First-principles data

Within LC-ωPBE, Ca3PBr2Cl (P4/mmm) is found to have a calculated band gap of 7.38 eV.
Within r2SCAN+D3(BJ)-ATM, a (11-20)-oriented HgNa2K2As2 surface (R-3m) (10.6 Å slab) is found to have a calculated band gap of 0.95 eV.